| Formula | System | Theory | Remark | Result |
|---|---|---|---|---|
| SiH2I2(ads) → SiH2I(ads) + I(ads) on MoSi2(112) (tetragonal, Si termination, Br precoverage 6.5 nm⁻²) | lateral cell area: 1.24 nm² | optB88-vdW//rev-vdW-DF2 | the same calculation in rev-vdW-DF2 missed its lab check on clean surfaces' barriers; the layer has a lower arrangement that the search missed; the barrier may be too high, as the path starts above the reactants' lowest state; the surface itself rearranges; the layer rearranges into a higher form than its reference, and a lower one may exist | energy of the transition state relative to the gas-phase reactant 1.60 eV |
| the reaction AlH3(N(CH3)3)* → AlH2(N(CH3)3)* + H* on Mo(110) precovered with 10.7 F per nm² | 1.12 nm² cell | rev-vdW-DF2 | this method missed its lab check on clean surfaces' barriers; the layer has a lower arrangement that the search missed; the layer rearranges into a higher form than its reference, and a lower one may exist | energy of the transition state relative to the gas-phase reactant -3.26 eV; energy of the transition state less that on the clean surface, both relative to the gas 0.19 eV |